Calculated properties

Task: estimate the PBEsol on r²SCAN+rVV10 geometries result for a freestanding HfO2 membrane with (-111) faces and 6 cation layers, derived from the monoclinic P21/c polymorph (bare, doped with 1 Ti for Hf per 44 Å² cell, dopants in the middle layers) (remark: not checked against measurements).
Answer: energy to dissolve rutile TiO2 in the host and precipitate monoclinic HfO2 0.280 eV per Ti and magnitude of the dopant-induced change in the vacuum potential step across the slab 0.10 eV